Calculated properties

| formula | method | remark | result | measured |
|---|---|---|---|---|
| InGaAs (In fraction 0.75)/In0.5Ga0.5As0.875P0.125 heterojunction on a (001) In0.5Al0.5As substrate | HSE06 + SOC | - | conduction band discontinuity ΔE_c (positive if higher in In0.5Ga0.5As0.875P0.125) 0.208 eV; valence band discontinuity ΔE_v (positive if higher in In0.75Ga0.25As) 0.104 eV; calculated band gap of In0.75Ga0.25As 0.450 eV; calculated band gap of In0.5Ga0.5As0.875P0.125 0.762 eV | - |
| AlGaSb (Al fraction 0.3125)/InAs heterojunction on a (001) GaSb substrate | HSE06 + SOC | - | conduction band discontinuity ΔE_c (positive if higher in InAs) -1.19 eV; valence band discontinuity ΔE_v (positive if higher in Al0.3125Ga0.6875Sb) 0.469 eV; calculated band gap of Al0.3125Ga0.6875Sb 0.984 eV; calculated band gap of InAs 0.263 eV | - |
| GaAs/AlAs0.3125P0.625Sb0.0625 heterojunction on a (001) GaAs substrate | HSE06 + SOC | - | conduction band discontinuity ΔE_c (positive if higher in AlAs0.3125P0.625Sb0.0625) -0.154 eV; valence band discontinuity ΔE_v (positive if higher in GaAs) 0.552 eV; calculated band gap of GaAs 1.30 eV; calculated band gap of AlAs0.3125P0.625Sb0.0625 1.70 eV | - |
| AlSb/InAs on InAs(001) | HSE06 + SOC | - | conduction band discontinuity ΔE_c (positive if higher in InAs) -1.35 eV; valence band discontinuity ΔE_v (positive if higher in AlSb) 0.231 eV; calculated band gap of AlSb 1.42 eV; calculated band gap of InAs 0.300 eV | the interface of AlSb with InAs: conduction band offset 1.35 eV (in size), valence band offset 0.13 eV (AlSb's edge is the higher, (001) face) |
| In0.75Ga0.25As0.4375P0.5625/In0.75Al0.25As0.1875P0.8125 heterojunction on a (001) In0.75Al0.25As0.1875P0.8125 substrate | HSE06 + SOC | - | conduction band discontinuity ΔE_c (positive if higher in In0.75Al0.25As0.1875P0.8125) 0.382 eV; valence band discontinuity ΔE_v (positive if higher in In0.75Ga0.25As0.4375P0.5625) 0.292 eV; calculated band gap of In0.75Ga0.25As0.4375P0.5625 1.05 eV; calculated band gap of In0.75Al0.25As0.1875P0.8125 1.72 eV | - |
| Si/SiGe (Ge fraction 0.5) heterojunction on a (001) Si substrate | HSE06 + SOC | - | conduction band discontinuity ΔE_c (positive if higher in Si0.5Ge0.5) 0.180 eV; valence band discontinuity ΔE_v (positive if higher in Si) -0.522 eV; calculated band gap of Si 1.12 eV; calculated band gap of Si0.5Ge0.5 0.781 eV | the interface of Si with Si0.5Ge0.5: conduction band offset 185 meV (Si0.5Ge0.5's edge is the higher, film, 298 K, strain-symmetrized superlattice, I-V transport), valence band offset 360 meV (Si0.5Ge0.5's edge is the higher, film, strained, on unstrained Si (y = 0), error 60 meV, in situ x-ray photoemission) |
| InAs0.3125P0.6875/In0.625Ga0.375As0.875P0.125 on InP(001) | HSE06 + SOC | - | conduction band discontinuity ΔE_c (positive if higher in In0.625Ga0.375As0.875P0.125) -0.170 eV; valence band discontinuity ΔE_v (positive if higher in InAs0.3125P0.6875) -0.191 eV; calculated band gap of InAs0.3125P0.6875 1.02 eV; calculated band gap of In0.625Ga0.375As0.875P0.125 0.659 eV | - |
| BiAl0.75Lu0.25O3/KNb0.25Sb0.75O3 heterojunction on a (001) KNb0.25Sb0.75O3 substrate | a dielectric-dependent hybrid + SOC | this method failed a lab check: barrier for electrons | conduction band discontinuity ΔE_c (positive if higher in KNb0.25Sb0.75O3) -0.752 eV | - |
| SiGe (Ge fraction 0.40625)/SiGe (Ge fraction 0.5625) heterojunction on a (001) Si0.5Ge0.5 substrate | HSE06 + SOC | - | conduction band discontinuity ΔE_c (positive if higher in Si0.4375Ge0.5625) 0.164 eV; valence band discontinuity ΔE_v (positive if higher in Si0.59375Ge0.40625) -0.122 eV; calculated band gap of Si0.59375Ge0.40625 0.924 eV; calculated band gap of Si0.4375Ge0.5625 0.966 eV | - |
| Al0.1875Ga0.8125As0.25P0.75/GaP heterojunction on a (110) GaP substrate | HSE06 + SOC | - | conduction band discontinuity ΔE_c (positive if higher in GaP) 0.158 eV; valence band discontinuity ΔE_v (positive if higher in Al0.1875Ga0.8125As0.25P0.75) 0.120 eV; calculated band gap of Al0.1875Ga0.8125As0.25P0.75 1.94 eV; calculated band gap of GaP 2.22 eV | - |
| AlN/InAlN (In fraction 0.1875) heterojunction on a (0001) GaN substrate | HSE06 + SOC | - | conduction band discontinuity ΔE_c (positive if higher in In0.1875Al0.8125N) -1.09 eV; calculated band gap of AlN 5.08 eV; calculated band gap of In0.1875Al0.8125N 3.67 eV | - |
| InP/In0.9375Al0.0625As0.3125P0.6875 heterojunction on a (001) InP substrate | HSE06 + SOC | - | conduction band discontinuity ΔE_c (positive if higher in In0.9375Al0.0625As0.3125P0.6875) -0.0641 eV; valence band discontinuity ΔE_v (positive if higher in InP) -0.171 eV; calculated band gap of InP 1.38 eV; calculated band gap of In0.9375Al0.0625As0.3125P0.6875 1.15 eV | - |
| Ba0.5Pb0.5TiO3/NaTaO3 heterojunction on a (001) SrTiO3 substrate | a dielectric-dependent hybrid + SOC | this method failed a lab check: barrier for electrons | conduction band discontinuity ΔE_c (positive if higher in NaTaO3) 0.600 eV | - |
| InGaP (In fraction 0.5)/In0.5Al0.1875Ga0.3125As0.8125P0.1875 heterojunction on a (001) GaAs substrate | HSE06 + SOC | - | conduction band discontinuity ΔE_c (positive if higher in In0.5Al0.1875Ga0.3125As0.8125P0.1875) -0.286 eV; valence band discontinuity ΔE_v (positive if higher in In0.5Ga0.5P) -0.436 eV; calculated band gap of In0.5Ga0.5P 1.94 eV; calculated band gap of In0.5Al0.1875Ga0.3125As0.8125P0.1875 1.22 eV | - |
| β-Ga2O3/β-(In0.125Ga0.875)2O3 heterojunction on a (010) β-Al0.5Ga1.5O3 substrate | a dielectric-dependent hybrid + SOC | - | conduction band discontinuity ΔE_c (positive if higher in β-(In0.125Ga0.875)2O3) -0.259 eV; calculated band gap of β-Ga2O3 5.16 eV; calculated band gap of β-(In0.125Ga0.875)2O3 4.89 eV | - |
| AlGaAs (Al fraction 0.3125)/GaAsP (P fraction 0.1875) heterojunction on a (001) GaAs substrate | HSE06 + SOC | - | conduction band discontinuity ΔE_c (positive if higher in GaAs0.8125P0.1875) -0.138 eV; valence band discontinuity ΔE_v (positive if higher in Al0.3125Ga0.6875As) -0.120 eV; calculated band gap of Al0.3125Ga0.6875As 1.72 eV; calculated band gap of GaAs0.8125P0.1875 1.46 eV | - |